Simulation summary

rev-vdW-DF2 run on clean Rh(111), band of the Al-C stretch of CH3 bonded to Al (mixed with the rock of CH3 bonded to Al; one mode per cell) at the reacting site after the step AlMe3 → AlMe2* + Me*, slab model with a cell area of 1.0 nm² (remark: not checked against measurements; the product may have lower forms) finished: surface-normal component of the infrared intensity per cell = 18 km/mol
DFT-PBEsol run on a-SiO₂ surface at a coverage of 4.1 OH/nm², band of the O-H stretch of hydrogen-bonded OH bonded to Hf (one mode per cell) at the reacting site before the step O-H* + O-Hf(OH)3* → (O)2Hf(OH)2* + H2O (earlier: HfCl4 binds at O-H and loses Cl as HCl, then H2O replaces the grafted group's Cl with OH, releasing HCl (three times)), slab model with a cell area of 1.5 nm² (remark: not checked against measurements; one small patch, and a learned potential made the glass) finished: surface-normal component of the infrared intensity per cell = 97 km/mol